Relaxed structures from a DFT study of Ag on Ge's site at the perfect screw dislocation in Ge (Fd-3m)

They can include metastable forms and reference structures, such as a clean host or a free molecule. Learned potentials proposed many of the starting structures, and made any amorphous part.

The defect in the dipole's cell (AgGe575, net moment 1 μB), relaxed in r2SCAN:
576
Lattice="21.2816 -19.7002 2.0054 20.7081 19.7002 -2.014 0 0 16.0607" pbc="T T T"
Ge 30.177 10.259 -1.018
Ge 27.842 9.491 -0.794
Ge 13.868 6.906 -0.651
Ge 13.871 9.364 -0.716
Ge 25.521 6.233 -0.597
Ge 16.189 10.208 -0.582
Ge 23.178 10.284 -0.577
Ge 25.488 13.59 -0.617
Ge 18.557 6.139 -0.486
Ge 20.871 6.984 -0.482
Ge 20.859 9.443 -0.528
Ge 16.184 12.669 -0.549
Ge 23.168 12.746 -0.522
Ge 18.5 13.508 -0.476
Ge 18.591 3.681 -0.335
Ge 18.474 15.967 -0.342
Ge 20.781 16.82 -0.32
Ge 20.714 19.277 -0.063
Ge 16.452 0.382 -0.019
Ge 23.35 0.447 -0.02
Ge 40.808 0.404 -0.004
Ge 14.194 -0.472 0.059
Ge 5.836 0.471 0.086
Ge 30.098 0.591 0.102
Ge 21.09 -2.866 0.293
Ge 25.767 -3.642 0.448
Ge 14.119 -2.935 0.382
Ge 5.713 2.921 0.377
Ge 36.071 3.628 0.379
Ge 33.757 2.76 0.489
Ge 28.074 -2.766 0.618
Ge 8.046 3.672 0.637
Ge 11.829 -6.291 0.744
Ge 11.839 -3.872 0.669
Ge 8.045 6.152 0.744
Ge 30.447 -6.942 0.912
Ge 31.367 6.99 0.855
Ge 31.368 9.447 0.937
Ge 30.455 -9.419 0.978
Ge 10.358 9.425 1.026
Ge 9.475 -6.981 1.075
Ge 10.359 6.955 1.103
Ge 32.769 -6.156 1.238
Ge 29.015 3.895 1.245
Ge 29.018 6.305 1.181
Ge 12.694 10.199 1.244
Ge 32.759 -3.675 1.34
Ge 26.68 10.288 1.271
Ge 26.676 12.757 1.337
Ge 7.065 -2.774 1.436
Ge 12.755 2.8 1.414
Ge 15.053 6.107 1.405
Ge 24.363 7.006 1.446
Ge 17.362 9.403 1.443
Ge 24.354 9.468 1.414
Ge 15.008 13.487 1.446
Ge 26.71 3.036 1.51
Ge 22.045 6.169 1.533
Ge 17.373 6.943 1.495
Ge 19.68 10.244 1.48
Ge 19.668 12.702 1.524
Ge 21.982 13.545 1.511
Ge 4.75 -3.641 1.556
Ge 35.095 -2.932 1.586
Ge 15.074 3.646 1.559
Ge 10.756 -0.566 1.68
Ge 19.768 2.858 1.707
Ge 22.074 3.71 1.678
Ge 21.949 16.003 1.657
Ge 34.968 -0.483 1.86
Ge 26.777 0.64 1.899
Ge 17.549 -0.452 2.047
Ge 2.288 0.438 1.984
Ge 12.973 0.371 1.973
Ge 19.85 0.405 1.998
Ge 37.29 0.376 1.973
Ge 24.523 -0.353 2.061
Ge 6.974 -0.339 2.116
Ge 20.037 -16.84 2.267
Ge 22.343 -15.984 2.295
Ge 22.284 -3.671 2.339
Ge 17.601 -2.907 2.291
Ge 37.249 2.825 2.339
Ge 22.32 -13.525 2.436
Ge 15.293 -3.751 2.391
Ge 24.609 -2.816 2.414
Ge 4.542 3.74 2.391
Ge 17.658 -12.76 2.471
Ge 24.634 -12.683 2.519
Ge 17.653 -10.296 2.528
Ge 19.972 -9.451 2.491
Ge 19.969 -6.987 2.452
Ge 15.306 -6.207 2.527
Ge 22.288 -6.137 2.472
Ge 15.337 -13.603 2.555
Ge 24.634 -10.221 2.558
Ge 10.627 -2.892 2.616
Ge 32.541 3.63 2.618
Ge 12.993 -9.487 2.728
Ge 26.949 -9.375 2.706
Ge 12.993 -7.038 2.739
Ge 26.956 -6.913 2.651
Ge 30.065 0.538 2.66
Ge 29.257 -3.571 2.81
Ge 9.201 3.008 2.77
Ge 32.543 6.102 2.78
Ge 29.274 -6.077 2.86
Ge 30.177 10.265 3.004
Ge 9.104 0.598 3.052
Ge 30.197 2.928 3.132
Ge 33.974 -7.046 3.242
Ge 8.3 -6.13 3.156
Ge 11.549 6.116 3.18
Ge 8.316 -3.655 3.28
Ge 11.553 3.644 3.323
Ge 27.851 7.013 3.26
Ge 13.863 9.4 3.304
Ge 27.847 9.475 3.256
Ge 31.605 -2.882 3.373
Ge 13.873 6.934 3.37
Ge 16.189 10.216 3.434
Ge 23.173 10.274 3.436
Ge 25.484 13.576 3.386
Ge 18.548 6.131 3.526
Ge 25.531 6.192 3.454
Ge 20.865 6.975 3.53
Ge 20.855 9.435 3.485
Ge 16.178 12.675 3.465
Ge 23.165 12.735 3.489
Ge 18.494 13.517 3.54
Ge 36.275 -3.754 3.586
Ge 3.544 -2.838 3.625
Ge 16.267 2.818 3.625
Ge 25.555 3.728 3.575
Ge 38.584 -2.911 3.687
Ge 23.243 2.891 3.707
Ge 18.579 3.671 3.674
Ge 18.467 15.977 3.676
Ge 20.774 16.825 3.7
Ge 38.525 -0.453 3.924
Ag 28.011 -0.377 3.857
Ge 3.378 -0.394 3.981
Ge 21.021 -0.422 4.029
Ge 16.314 0.372 3.999
Ge 23.307 0.436 4.01
Ge 33.926 0.371 3.988
Ge 40.829 0.4 3.982
Ge 20.692 19.28 3.979
Ge 13.994 -0.488 4.107
Ge 5.636 0.458 4.066
Ge 31.676 -0.541 4.244
Ge 23.519 -16.808 4.275
Ge 18.856 -16.028 4.309
Ge 18.77 -3.731 4.315
Ge 21.077 -2.878 4.302
Ge 14.115 -2.937 4.395
Ge 5.711 2.922 4.394
Ge 36.057 3.644 4.409
Ge 18.83 -13.567 4.457
Ge 25.806 -13.503 4.529
Ge 21.147 -12.721 4.453
Ge 21.14 -10.26 4.502
Ge 16.477 -7.029 4.522
Ge 23.456 -6.954 4.508
Ge 18.792 -6.189 4.451
Ge 25.808 -3.642 4.492
Ge 33.735 2.798 4.543
Ge 14.164 -12.79 4.612
Ge 16.479 -9.489 4.552
Ge 23.46 -9.418 4.551
Ge 25.777 -6.113 4.622
Ge 11.781 -3.687 4.646
Ge 28.127 -12.687 4.708
Ge 14.164 -10.333 4.684
Ge 28.128 -10.228 4.728
Ge 11.783 -6.166 4.747
Ge 7.991 3.858 4.693
Ge 28.112 -2.752 4.796
Ge 8.001 6.278 4.776
Ge 30.459 -6.978 4.917
Ge 31.349 6.929 4.858
Ge 31.351 9.402 4.945
Ge 30.456 -9.443 4.982
Ge 10.363 9.429 5.043
Ge 9.467 -6.968 5.103
Ge 10.356 6.967 5.111
Ge 32.816 -6.291 5.238
Ge 29.038 6.098 5.202
Ge 32.827 -3.87 5.305
Ge 29.041 3.597 5.277
Ge 12.693 10.209 5.289
Ge 26.661 10.31 5.283
Ge 7.075 -2.817 5.417
Ge 15.05 6.091 5.417
Ge 24.346 9.468 5.429
Ge 26.658 12.768 5.357
Ge 12.765 2.761 5.46
Ge 26.727 2.781 5.548
Ge 22.035 6.169 5.548
Ge 17.37 6.937 5.51
Ge 24.351 7.006 5.46
Ge 17.362 9.399 5.456
Ge 19.681 10.242 5.493
Ge 19.671 12.703 5.535
Ge 15.012 13.486 5.47
Ge 21.989 13.548 5.522
Ge 4.756 -3.663 5.557
Ge 35.105 -2.94 5.597
Ge 15.082 3.623 5.577
Ge 9.072 0.55 5.695
Ge 19.756 2.857 5.718
Ge 22.062 3.71 5.688
Ge 21.959 16.009 5.666
Ge 35.158 -0.476 5.903
Ge 26.742 0.28 5.912
Ge 17.543 -0.457 6.01
Ge 6.856 -0.389 5.98
Ge 19.828 0.401 5.981
Ge 37.423 0.375 5.99
Ge 24.427 -0.425 6.071
Ge 12.856 0.326 6.136
Ge 2.285 0.435 6.051
Ge 20.041 -16.846 6.276
Ge 22.347 -15.997 6.305
Ge 22.23 -3.712 6.35
Ge 17.59 -2.912 6.297
Ge 37.268 2.819 6.343
Ge 22.322 -13.537 6.449
Ge 15.284 -3.761 6.408
Ge 24.534 -2.872 6.408
Ge 4.538 3.737 6.404
Ge 17.653 -12.759 6.49
Ge 24.637 -12.697 6.534
Ge 17.646 -10.3 6.546
Ge 19.962 -9.461 6.509
Ge 19.951 -7.005 6.471
Ge 15.299 -6.221 6.534
Ge 22.263 -6.166 6.488
Ge 15.334 -13.597 6.585
Ge 24.628 -10.239 6.574
Ge 9.202 2.874 6.638
Ge 12.974 -9.505 6.711
Ge 26.954 -9.432 6.717
Ge 12.976 -7.042 6.702
Ge 26.949 -6.969 6.664
Ge 32.498 3.629 6.682
Ge 29.296 -3.751 6.783
Ge 10.628 -3.02 6.779
Ge 32.519 6.104 6.809
Ge 29.283 -6.199 6.889
Ge 31.687 -0.622 6.921
Ge 30.171 10.242 7.01
Ge 10.727 -0.611 7.068
Ge 8.278 -6.127 7.181
Ge 31.628 -3.035 7.24
Ge 11.529 6.109 7.19
Ge 27.84 7 7.212
Ge 27.839 9.459 7.232
Ge 33.975 -7.034 7.305
Ge 8.276 -3.657 7.329
Ge 30.185 2.854 7.333
Ge 11.513 3.635 7.308
Ge 13.871 9.361 7.313
Ge 25.533 6.151 7.434
Ge 13.868 6.903 7.379
Ge 16.188 10.206 7.449
Ge 25.487 13.59 7.412
Ge 18.554 6.138 7.544
Ge 20.868 6.982 7.547
Ge 20.856 9.443 7.502
Ge 23.175 10.284 7.451
Ge 16.185 12.667 7.48
Ge 23.166 12.747 7.508
Ge 36.277 -3.757 7.599
Ge 3.565 -2.841 7.63
Ge 25.551 3.673 7.558
Ge 18.5 13.508 7.553
Ge 38.581 -2.91 7.713
Ge 16.282 2.825 7.652
Ge 23.228 2.876 7.711
Ge 18.587 3.68 7.693
Ge 18.475 15.967 7.688
Ge 20.781 16.823 7.71
Ge 33.825 0.316 7.856
Ge 38.525 -0.456 7.985
Ge 3.518 -0.393 8.002
Ge 20.949 -0.432 8.042
Ge 27.818 -0.43 8.049
Ge 16.451 0.379 8.007
Ge 23.234 0.425 8.013
Ge 40.808 0.405 8.021
Ge 20.715 19.278 7.963
Ge 14.192 -0.473 8.087
Ge 5.837 0.47 8.116
Ge 23.511 -16.808 8.3
Ge 18.866 -16.024 8.319
Ge 18.749 -3.733 8.331
Ge 21.053 -2.885 8.315
Ge 30.033 0.535 8.292
Ge 14.116 -2.938 8.411
Ge 5.713 2.919 8.408
Ge 36.066 3.621 8.413
Ge 18.835 -13.567 8.469
Ge 21.149 -12.724 8.465
Ge 21.139 -10.267 8.514
Ge 16.461 -7.034 8.54
Ge 23.447 -6.969 8.519
Ge 18.775 -6.192 8.467
Ge 25.749 -3.675 8.474
Ge 33.751 2.753 8.528
Ge 25.807 -13.505 8.554
Ge 14.143 -12.779 8.633
Ge 16.468 -9.493 8.569
Ge 23.456 -9.427 8.565
Ge 25.767 -6.135 8.625
Ge 14.142 -10.311 8.7
Ge 11.837 -3.877 8.699
Ge 28.078 -2.846 8.655
Ge 8.046 3.667 8.668
Ge 28.121 -12.673 8.777
Ge 28.126 -10.221 8.778
Ge 11.825 -6.299 8.774
Ge 8.045 6.146 8.778
Ge 31.348 6.966 8.887
Ge 30.467 -9.464 9.014
Ge 30.472 -7.006 8.952
Ge 31.357 9.428 8.968
Ge 9.471 -6.994 9.104
Ge 10.362 6.944 9.141
Ge 10.363 9.408 9.069
Ge 28.996 6.267 9.216
Ge 32.782 -6.179 9.268
Ge 28.984 3.845 9.281
Ge 12.698 10.189 9.277
Ge 26.679 10.283 9.291
Ge 32.786 -3.699 9.36
Ge 12.754 2.8 9.446
Ge 15.051 6.107 9.436
Ge 24.355 9.458 9.431
Ge 26.675 12.754 9.362
Ge 7.064 -2.774 9.466
Ge 17.372 6.943 9.526
Ge 24.364 6.99 9.456
Ge 17.361 9.403 9.474
Ge 19.678 10.244 9.51
Ge 15.013 13.482 9.478
Ge 21.979 13.549 9.539
Ge 4.749 -3.641 9.586
Ge 35.112 -2.939 9.615
Ge 26.708 2.9 9.592
Ge 15.073 3.645 9.59
Ge 22.043 6.164 9.56
Ge 19.666 12.703 9.555
Ge 10.758 -0.567 9.711
Ge 19.761 2.854 9.736
Ge 22.068 3.705 9.705
Ge 21.947 16.005 9.687
Ge 34.989 -0.487 9.88
Ge 2.289 0.439 10.012
Ge 12.976 0.371 10.005
Ge 19.822 0.401 10.039
Ge 26.626 0.44 9.962
Ge 37.306 0.374 9.996
Ge 17.528 -0.456 10.085
Ge 24.369 -0.408 10.057
Ge 6.974 -0.34 10.147
Ge 20.036 -16.841 10.295
Ge 22.342 -15.986 10.324
Ge 17.592 -2.913 10.325
Ge 15.285 -3.757 10.423
Ge 22.234 -3.704 10.357
Ge 24.54 -2.854 10.411
Ge 37.256 2.823 10.368
Ge 4.542 3.74 10.421
Ge 22.318 -13.528 10.466
Ge 17.652 -12.768 10.502
Ge 24.633 -12.688 10.55
Ge 19.962 -9.464 10.521
Ge 19.952 -7.004 10.482
Ge 22.266 -6.161 10.499
Ge 15.331 -13.61 10.587
Ge 17.644 -10.306 10.559
Ge 24.632 -10.228 10.589
Ge 15.298 -6.214 10.559
Ge 10.628 -2.894 10.646
Ge 26.949 -9.386 10.736
Ge 26.955 -6.928 10.679
Ge 32.547 3.641 10.662
Ge 12.983 -9.499 10.759
Ge 12.986 -7.048 10.77
Ge 29.311 -3.667 10.777
Ge 9.201 3.006 10.803
Ge 32.545 6.111 10.814
Ge 29.294 -6.139 10.881
Ge 30.096 0.585 10.934
Ge 30.176 10.268 11.033
Ge 9.104 0.596 11.084
Ge 8.3 -6.133 11.183
Ge 30.197 2.999 11.201
Ge 11.549 6.114 11.219
Ge 33.983 -7.057 11.275
Ge 8.316 -3.657 11.308
Ge 27.843 7.027 11.282
Ge 13.864 9.399 11.339
Ge 27.844 9.485 11.28
Ge 31.631 -2.911 11.385
Ge 11.553 3.642 11.359
Ge 13.873 6.932 11.404
Ge 25.485 13.576 11.412
Ge 25.524 6.201 11.469
Ge 20.855 9.435 11.513
Ge 16.189 10.215 11.467
Ge 23.173 10.277 11.454
Ge 16.178 12.675 11.5
Ge 23.165 12.737 11.512
Ge 36.282 -3.759 11.619
Ge 25.539 3.743 11.589
Ge 18.549 6.13 11.557
Ge 20.866 6.975 11.559
Ge 18.494 13.517 11.572
Ge 38.589 -2.912 11.719
Ge 3.543 -2.837 11.655
Ge 16.267 2.818 11.658
Ge 23.237 2.891 11.736
Ge 18.58 3.67 11.706
Ge 18.467 15.977 11.711
Ge 20.773 16.826 11.733
Ge 27.977 -0.347 11.899
Ge 38.537 -0.453 11.951
Ge 3.376 -0.393 12.011
Ge 16.313 0.373 12.042
Ge 23.28 0.438 12.045
Ge 33.981 0.375 12.01
Ge 40.837 0.402 12.01
Ge 20.691 19.28 12.012
Ge 13.993 -0.488 12.144
Ge 21.001 -0.423 12.07
Ge 5.635 0.46 12.097
Ge 23.519 -16.808 12.304
Ge 18.861 -16.028 12.339
Ge 18.766 -3.731 12.349
Ge 21.072 -2.878 12.333
Ge 31.774 -0.581 12.276
Ge 14.116 -2.936 12.429
Ge 5.711 2.923 12.425
Ge 36.071 3.648 12.44
Ge 18.832 -13.567 12.487
Ge 21.149 -12.72 12.484
Ge 21.141 -10.259 12.531
Ge 23.454 -6.953 12.533
Ge 18.79 -6.19 12.482
Ge 25.747 -3.64 12.485
Ge 25.806 -13.503 12.56
Ge 14.165 -12.786 12.643
Ge 16.479 -9.488 12.583
Ge 23.46 -9.416 12.58
Ge 16.476 -7.028 12.553
Ge 25.775 -6.108 12.638
Ge 28.064 -2.775 12.617
Ge 33.754 2.804 12.571
Ge 28.127 -12.687 12.739
Ge 14.164 -10.33 12.716
Ge 11.782 -3.686 12.678
Ge 7.991 3.86 12.724
Ge 28.128 -10.23 12.76
Ge 11.783 -6.165 12.777
Ge 8.001 6.28 12.807
Ge 31.361 6.96 12.89
Ge 30.456 -9.446 13.02
Ge 30.464 -6.983 12.957
Ge 31.36 9.425 12.976
Ge 9.467 -6.965 13.132
Ge 10.353 6.974 13.148
Ge 10.359 9.439 13.082
Ge 29.041 6.171 13.237
Ge 32.822 -6.3 13.268
Ge 32.83 -3.881 13.342
Ge 29.041 3.699 13.316
Ge 12.691 10.214 13.324
Ge 26.661 10.32 13.31
Ge 7.075 -2.816 13.446
Ge 15.052 6.092 13.449
Ge 24.343 9.485 13.449
Ge 26.659 12.774 13.385
Ge 12.766 2.761 13.493
Ge 17.372 6.937 13.542
Ge 24.345 7.031 13.474
Ge 17.364 9.399 13.487
Ge 19.684 10.242 13.523
Ge 15.01 13.488 13.504
Ge 4.756 -3.663 13.585
Ge 35.109 -2.939 13.626
Ge 26.715 2.931 13.597
Ge 15.083 3.624 13.61
Ge 22.038 6.174 13.577
Ge 19.673 12.703 13.565
Ge 21.991 13.545 13.551
Ge 9.07 0.551 13.726
Ge 22.064 3.714 13.72
Ge 21.961 16.007 13.697
Ge 19.76 2.859 13.75
Ge 35.193 -0.474 13.93
Ge 26.831 0.486 13.905
Ge 6.854 -0.388 14.01
Ge 19.843 0.406 14.032
Ge 37.449 0.378 14.021
Ge 17.553 -0.454 14.054
Ge 24.52 -0.381 14.052
Ge 2.285 0.436 14.083
Ge 12.854 0.327 14.171
Ge 20.046 -16.844 14.306
Ge 22.351 -15.993 14.336
Ge 17.599 -2.908 14.334
Ge 15.291 -3.755 14.442
Ge 22.257 -3.683 14.377
Ge 24.568 -2.827 14.437
Ge 37.279 2.822 14.374
Ge 4.539 3.741 14.435
Ge 22.326 -13.533 14.479
Ge 17.66 -12.752 14.52
Ge 19.971 -9.45 14.539
Ge 19.965 -6.99 14.501
Ge 22.282 -6.143 14.517
Ge 15.343 -13.591 14.614
Ge 24.641 -12.689 14.564
Ge 17.654 -10.291 14.576
Ge 24.633 -10.229 14.603
Ge 15.306 -6.213 14.565
Ge 12.983 -9.49 14.742
Ge 26.958 -9.412 14.743
Ge 12.983 -7.03 14.733
Ge 26.951 -6.944 14.687
Ge 9.202 2.875 14.669
Ge 32.522 3.657 14.699
Ge 29.262 -3.642 14.763
Ge 10.628 -3.018 14.81
Ge 32.535 6.129 14.836
Ge 29.271 -6.118 14.886
Ge 31.747 -0.617 14.882
Ge 10.725 -0.609 15.1
Ge 8.279 -6.123 15.21
Ge 11.529 6.111 15.22
Ge 33.97 -7.029 15.344
Ge 31.621 -3.014 15.257
Ge 30.204 2.929 15.33
Ge 11.512 3.636 15.339
Ge 27.842 7.043 15.252
Ge 8.277 -3.654 15.358
Ge 36.27 -3.754 15.635
Ge 25.527 3.79 15.575
Ge 38.577 -2.909 15.747
Ge 3.567 -2.842 15.66
Ge 16.286 2.827 15.683
Ge 23.243 2.899 15.745
Ge 33.851 0.325 15.874
Ge 38.525 -0.456 16.025
Ge 3.518 -0.393 16.034
Ge 27.865 -0.341 16.034
Ge 21.028 -0.412 16.077
Ge 23.513 -16.805 16.331
Ge 18.873 -16.019 16.35
Ge 18.777 -3.716 16.364
Ge 18.842 -13.561 16.499
Ge 21.155 -12.716 16.495
Ge 21.147 -10.256 16.545
Ge 23.46 -6.95 16.55
Ge 18.792 -6.177 16.497
Ge 25.809 -13.499 16.584
Ge 16.48 -9.48 16.599
Ge 23.463 -9.412 16.595
Ge 16.475 -7.021 16.57
Ge 14.157 -12.763 16.66
Ge 14.153 -10.296 16.729
Ge 25.779 -6.109 16.653
Ge 28.122 -12.662 16.806
Ge 28.124 -10.206 16.805
